DFT results

| Formula | Symmetry | Method | Result |
|---|---|---|---|
| Ni4VO8 | R3m | r2SCAN | bulk elastic modulus 122 GPa |
| LuBiS3 | P213 | r2SCAN+rVV10 | net magnetization 0.00 Bohr magnetons per atom |
| BaSc2TeSe3 | Cmcm | r2SCAN | volume per atom 27.5 Å^3/atom |
| CuZn3Zr4N8 | Cm | r2SCAN | density ρ 6.23 g/cc; energy relative to competing phases 102 meV per atom; atomisation energy per atom 5.34 eV/atom |